[DFT (PBEsol)] TiWAs2 (Imm2), +0.5% biaxial strain in the (010) plane: wavenumber of the lowest-lying optical phonon at the Brillouin zone centre (negative if imaginary) = 138.8 1/cm
[MACE-MPA-0 (machine-learned potential)] intermetallic Co2TiAg (Pmm2): wavenumber of the lowest-lying optical phonon at the Brillouin zone centre (negative if imaginary) = 61.88 1/cm